polar orthorhombic (Pca21) HfO2 with In on 12.5% of the cation sites and compensating vacancies on 3.12% of the O sites, stress-free, one quasi-random Hf28In4O62 cell, single domain, axis 1 the long one and 3 along the polarization as counted from fluorite by PBEsol (remark: not checked against measurements) → piezoelectric constant d33 -1.9 pm/V, piezoelectric constant d31 -2.9 pm/V, piezoelectric constant d32 -1.2 pm/V, piezoelectric constant d15 -1.8 pm/V, piezoelectric constant d24 7.8 pm/V, piezoelectric constant d33,f of a clamped film (along c) -3.18 pm/V
(Zn, Ti)-codoped w-AlN with Zn on 8.33% and Ti on 8.33% of cation sites, stress-free, one quasi-random Al40Zn4Ti4N48 cell, single domain by r2SCAN (remark: the same calculation in r2SCAN+rVV10 missed its lab check) → piezoelectric constant d33 6.8 pm/V, piezoelectric constant d31 -2.6 pm/V, piezoelectric constant d15 -2.3 pm/V, piezoelectric constant d33,f of a clamped film (along c) 5.05 pm/V
Mg/Hf co-substituted wurtzite-type AlN with cation fractions x_Mg = 12.5% and x_Hf = 12.5% and the dopants fully segregated to every second cation plane normal to [0001], stress-free, Al36Mg6Hf6N48 cell, single domain by PBEsol (remark: the same calculation in r2SCAN+rVV10 missed its lab check) → piezoelectric constant d33 10.7 pm/V, piezoelectric constant d31 -4.2 pm/V, piezoelectric constant d15 -4.1 pm/V, piezoelectric constant d33,f of a clamped film (along c) 6.95 pm/V
wz-Al0.83Sc0.17N with a cation-site In concentration of 8.33%, stress-free, one quasi-random Al36Sc8In4N48 cell, single domain by r²SCAN+rVV10 (remark: this method missed its lab check) → piezoelectric constant d33 9.9 pm/V, piezoelectric constant d31 -3.9 pm/V, piezoelectric constant d15 -3.1 pm/V, piezoelectric constant d33,f of a clamped film (along c) 6.49 pm/V
wurtzite Al0.67Sc0.33N with B on 12.5% of the cation sites, stress-free, one quasi-random Al26Sc16B6N48 cell, single domain by r²SCAN+rVV10 (remark: this method missed its lab check) → piezoelectric constant d33 24.7 pm/V, piezoelectric constant d31 -8.6 pm/V, piezoelectric constant d15 -2.5 pm/V, piezoelectric constant d33,f of a clamped film (along c) 13.02 pm/V
ZrO2:(Gd,Nb) in the polar Pca2₁ phase, on 3.12% and 3.12% of cation sites respectively, stress-free, one quasi-random Zr30GdNbO64 cell, single domain, axis 1 the long one and 3 along the polarization as counted from fluorite by r2SCAN (remark: not checked against measurements) → piezoelectric constant d33 -2.0 pm/V, piezoelectric constant d31 -4.8 pm/V, piezoelectric constant d32 -2.9 pm/V, piezoelectric constant d15 -4.1 pm/V, piezoelectric constant d24 9.3 pm/V, piezoelectric constant d33,f of a clamped film (along c) -4.25 pm/V
(Ca, V)-codoped w-AlN with Ca on 33.3% and V on 16.7% of cation sites, stress-free, one quasi-random Al24Ca16V8N48 cell, single domain by HSE06 (remark: the same calculation in r2SCAN+rVV10 missed its lab check) → piezoelectric constant d33 10.5 pm/V, piezoelectric constant d31 -6.0 pm/V, piezoelectric constant d15 -5.9 pm/V, piezoelectric constant d33,f of a clamped film (along c) 5.64 pm/V
(Zn, Si)-codoped w-GaN with Zn on 4.17% and Si on 4.17% of cation sites, stress-free, one quasi-random Ga44Zn2Si2N48 cell, single domain by r2SCAN (remark: the same calculation in r2SCAN+rVV10 missed its lab check) → piezoelectric constant d33 2.4 pm/V, piezoelectric constant d31 -1.3 pm/V, piezoelectric constant d15 -2.9 pm/V, piezoelectric constant d33,f of a clamped film (along c) 1.81 pm/V
wurtzite AlN with Zn on 8.33% of the cation sites and V on 4.17% of the cation sites, stress-free, one quasi-random Al42Zn4V2N48 cell, single domain by r2SCAN (remark: the same calculation in r2SCAN+rVV10 missed its lab check) → piezoelectric constant d33 5.0 pm/V, piezoelectric constant d31 -2.1 pm/V, piezoelectric constant d15 -2.4 pm/V, piezoelectric constant d33,f of a clamped film (along c) 3.80 pm/V
(Ca, Ti)-codoped w-AlN with Ca on 8.33% and Ti on 8.33% of cation sites, stress-free, one quasi-random Al40Ca4Ti4N48 cell, single domain by LDA (remark: the same calculation in r2SCAN+rVV10 missed its lab check) → piezoelectric constant d33 10.0 pm/V, piezoelectric constant d31 -3.9 pm/V, piezoelectric constant d15 -3.7 pm/V, piezoelectric constant d33,f of a clamped film (along c) 6.59 pm/V
(Na, Y)-codoped w-ZnO with Na on 4.17% and Y on 4.17% of cation sites, stress-free, one quasi-random Zn44Na2Y2O48 cell, single domain by r2SCAN (remark: the same calculation in r2SCAN+rVV10 missed its lab check) → piezoelectric constant d33 17.4 pm/V, piezoelectric constant d31 -8.0 pm/V, piezoelectric constant d15 -13.2 pm/V, piezoelectric constant d33,f of a clamped film (along c) 8.05 pm/V
wurtzite GaN with Fe on 25% of the cation sites, stress-free, one quasi-random Ga36Fe12N48 cell, single domain by r²SCAN+rVV10 (remark: this method missed its lab check; the gap is narrow, which makes responses unsure; an electronic state is unsure) → piezoelectric constant d33 3.4 pm/V, piezoelectric constant d31 -1.7 pm/V, piezoelectric constant d15 -2.9 pm/V, piezoelectric constant d33,f of a clamped film (along c) 2.27 pm/V